r2SCAN+rVV10 gives an O atom (in C2H2F3O2; bonded to C, and to Si of the surface) of reacted CF3COOH (turned into C2H2F3O2 (with H from the slab, on Si)) on H/Si0.5Ge0.5(100)-(2×1) with two H per dimer, one on each atom (0.82 nm⁻² coverage) (remark: one random arrangement of the alloy; other products may be lower) an oxygen–carbon bond length of 1.39 angstrom, an oxygen–silicon bond distance to the surface of 1.68 angstrom and a vertical position with respect to the top non-H surface atom prior to adsorption of 1.5 angstrom.
HSE06 (relaxed in HSE06) predicts that the N dopant at the O site of amorphous In-Ga-O with cation ratio In:Ga = 2:1 (on a fourfold-coordinated O site with Ga (1.92, 1.93 Å) and In (2.12, 2.17 Å) neighbors in the defect-free host) (remark: a learned potential made the glass; not checked against measurements, and a related check on crystals missed; one site in one model) has a trap level E_t − E_v (+/-) of 1.61 eV.
r2SCAN molecular dynamics gives one impact of a neutral 5 eV F atom on pristine ruthenium (0001) surface (incidence: normal, aim offset: 0.1 Å from the highest Ru, impact parameters: 0.10 Å (Ru, top) and 1.48 Å (Ru, 2.0 Å below top), slab: 0 K, depth origin: highest host atom (negative = above)) (remark: one trajectory, not a mean) a distance from the impinging particle to its closest neighbor after 1.1 fs of simulation time of 2.96 angstrom, a distance from the impinging particle to its closest neighbor after 8.3 fs of simulation time of 2.32 angstrom, a distance from the impinging particle to its closest neighbor after 15 fs of simulation time of 1.68 angstrom, a distance from the impinging particle to its closest neighbor after 20.7 fs of simulation time of 1.39 angstrom, a distance from the impinging particle to its closest neighbor after 27.4 fs of simulation time of 1.88 angstrom and a distance from the impinging particle to its closest neighbor after 36.7 fs of simulation time of 2.73 angstrom.
HSE06-D3(BJ)//r2SCAN+rVV10 gives the etch step (*O)3Si(OH) + HF(g) + HF(g) → (*O)2SiF(OH) + *OH + HF(g) (HF breaking the Si-O back bond, with a second HF as the proton's relay) on a-SiO2 slab carrying 1.4 free OH per nm² of surface (four-coordinate Si site, Si-O = 1.62/1.63/1.65/1.66 Å in the initial state, 1.66 Å bond dissociates, 1.45 nm² periodic cell) (remark: one patch of a glass that a learned potential made; one site of one small amorphous model; the surface is metastable, as it has a lower form) a bottom of the slab's unoccupied states relative to vacuum at the end of the step, with any evolved gas removed of -1.56 eV.
RPBE on rescaled rev-vdW-DF2 geometries gives one Ga atom filling a single Mo vacancy 2.4 Å beneath the Si-terminated (110) facet of Mo3Si (remark: the same calculation in rev-vdW-DF2 missed its lab check on pure metals) a Ga-on-Mo defect formation energy E_f (chemical potentials: gas-phase GaH3 − 3/2 H2 for Ga, elemental solid for Mo) of 0.24 eV and a segregation energy relative to the equivalent site 4.1 Å below the surface (negative if this site is favored) of -0.09 eV.
r2SCAN meta-GGA predicts that an interstitial H atom near the interface of Al2O3 with Al0.25Ga0.75N(0001) (5.0 Å into the Al0.25Ga0.75N from interface 2, the N face, (000-1), of Al0.25Ga0.75N against Al2O3, bonded to 1 Ga + 1 N at charge +1, bonded to 1 Al + 2 Ga at charge -1) (remark: one site in one model; the same calculation in HSE06 missed its lab check) has a thermodynamic charge-state transition energy (+1/-1) from the valence band top of Al0.25Ga0.75N of 2.30 eV.
ωB97X-D3(BJ) predicts that the gas-phase ligand exchange Ni(acac)2 + BH3 → NiH(acac) + BH2OC(CH3)(CHC(CH3)(O)) (acac: acetylacetonate) (remark: a ground state's spin is unsure) has a Ni–O interatomic distance for the bond that reacts in the first reactant of 1.93 angstrom, a Mayer bond order (MBO) of the reactive Ni–O bond in the first reactant of 1.03 and a Hirshfeld stockholder charge of the first reactant's nickel atom of 0.42 e.
rev-vdW-DF2 gives SiH3N(C(CH3)(NCH3))(CH3)(ad) on the copper (111) crystal face (remark: this method missed its lab check; some starts fell apart, so it may be short-lived) a chemisorption or physisorption energy (negative if bound) of -0.90 eV and a ΔE_f [CH4(g)/NH3(g)/SiH4(g)/H2(g) reference] of 3.37 eV.
r2SCAN+rVV10 predicts that HCl on the hydroxylated (0001) surface of hexagonal La2O3 carrying 10.0 OH groups per nm² (molecular adsorption, coverage 0.83 nm⁻²) (remark: not checked against measurements; one of several forms of this termination; the surface is metastable, as it has a lower form; at best metastable, as a reacted form is lower in r2SCAN+rVV10) has an E_slab+ads − E_slab − E_ads,free of -0.19 eV.
DD-PBE0 on HSE06 geometries gives iron in an interstitial position in Si (charge +1, spin 3/2, about C3v symmetry, nucleus: Si with 4 Si at 2.35 to 2.36 Å, 4.56 Å from the atom with the most spin, mean of 3 alike) (remark: the isotropic part lacks core polarization) a Si-29 contact hyperfine constant of -3.08 MHz and a ²⁹Si anisotropic hyperfine parameter b (with A∥ = a + 2b) of -0.47 MHz.
HISS predicts that an interstitial H atom near the interface of Al2O3 with GaN(0001) (1.3 Å into the GaN from interface 1, the Ga face, (0001), of GaN against Al2O3, bonded to 1 N at charge +1, bonded to 1 Ga at charge -1, Fermi level at the VBM of GaN, against H2 molecules) (remark: one site in one model; its depth differs with its charge; not checked against measurements) has a formation energy, charge state -1 of 4.74 eV.
scalar-relativistic r2SCAN predicts that the Ca–Tl pair (neutral atoms, isolated) (different orbitals for different spins, lowest state found) has a net number of unpaired spins at a separation of 1.3 Å of 1, a net number of unpaired spins at a separation of 1.4 Å of 3, a net number of unpaired spins at a separation of 1.5 Å of 3, a net number of unpaired spins at a separation of 1.6 Å of 3, a net number of unpaired spins at a separation of 1.8 Å of 3 and a net number of unpaired spins at a separation of 2 Å of 3.